DFT results

| compound | symmetry | case | method | remark | result | experiment |
|---|---|---|---|---|---|---|
| CaZnSi<sub>2</sub>N<sub>4</sub> | #82 | - | r2SCAN meta-GGA | - | conduction-band effective mass 0.35 m0 | - |
| ordered Al<sub>0.75</sub>Ga<sub>0.25</sub>P<sub>0.75</sub>As<sub>0.25</sub> | #25 | - | DFT (PBEsol) | - | ε<sub>s</sub> 11.3 | - |
| ordered ScSi<sub>0.5</sub>Ge<sub>0.5</sub>S<sub>3</sub> | #146 | in the unit cell of Sc<sub>2</sub>SiGeSe<sub>6</sub> | MACE-MPA-0+D3(BJ) (machine-learned potential) | without LO-TO splitting | maximum zone-center phonon frequency (no LO-TO splitting) 468 cm^-1 | - |
| Ca2AlBiO6 | I4/m | - | DFT (PBEsol) | - | cell volume per atom 11.8 A^3/atom | - |
| Ti<sub>2</sub>AgAl<sub>3</sub> | #65 | ε<sub>biax</sub> = +1.5% in the (010) plane | HSE12 | - | electronic density of states near the Fermi level (within about 0.2 eV) 0.238 states/eV per atom; E<sub>strained</sub> − E<sub>unstrained</sub> 4.726 meV per atom; average in-plane stress (σ<sub>xx</sub> + σ<sub>yy</sub>)/2 (tensile > 0) 3.057 GPa | - |
| LiSrZnF<sub>6</sub> | #149 | +1.5% (0001) biaxial strain, out-of-plane dimension fixed | r2SCAN meta-GGA | - | lowest zone-centre optic mode frequency (negative when imaginary) 82.48 cm^-1 | - |
| TaB<sub>2</sub> | #194 | - | HISS | - | stiffness matrix element C33 738.0 GPa; stiffness matrix element C44 290.1 GPa; Voigt-Reuss-Hill Poisson ratio ν<sub>VRH</sub> 0.164; longitudinal acoustic velocity (polycrystalline average) 7.623 km s⁻¹; polycrystalline transverse sound velocity 4.833 km s⁻¹; Debye temperature from elastic wave velocities 744.9 K | TaB2 (P6/mmm): Debye temperature 545 K |
| Au<sub>2</sub>SiSe<sub>3</sub> | #9 | - | r²SCAN+SOC | - | cell volume per atom 25.0 A^3/atom | - |
| In4AsP3 | Cm | - | DFT (PBEsol) | - | longitudinal acoustic velocity (polycrystalline average) 4.559 km s⁻¹; polycrystalline transverse sound velocity 2.459 km s⁻¹; Debye temperature from elastic wave velocities 275.7 K | - |
| PtAlSi | P4/nmm | on the lattice of PtGaSi | HSE03+SOC | - | electronic density of states near the Fermi level (within about 0.2 eV) 0.272 states/eV per atom | - |
| Fe<sub>2</sub>Ni<sub>2</sub>In | #166 | - | DFT (PBEsol) | - | lowest zone-centre optic mode frequency (negative when imaginary) 147.9 cm^-1 | - |
| Br<sub>2</sub>ICl | #12 | ε<sub>biax</sub> = +1.5% in the (001) plane | TPSSh | - | calculated direct band gap 2.109 eV | - |
| Nb<sub>3</sub>S<sub>2</sub> | #139 | - | HSE06+D3(BJ) | - | calculated energy gap 0.00 eV | - |
| Li<sub>2</sub>CaSi | #216 | - | r2SCAN meta-GGA | - | cell volume per atom 19.9 A^3/atom | - |
| ordered Sn<sub>0.1</sub>Si<sub>0.9</sub> | #160 | - | HSE06 hybrid DFT | - | conduction-band effective mass 0.27 m0 | - |
| PtAlPb | #216 | - | r2SCAN meta-GGA | - | calculated energy gap 0.00 eV | - |